Computed values

crystal & symmetry & functional & a-axis resistivity at 300 K [uOhm cm] & 300 K resistivity in the b direction [uOhm cm] & resistivity parallel to c at 300 K [uOhm cm] \\
\hline
MnNiSi & Pnma & DFT (PBEsol) & 26 & 23 & 32 \\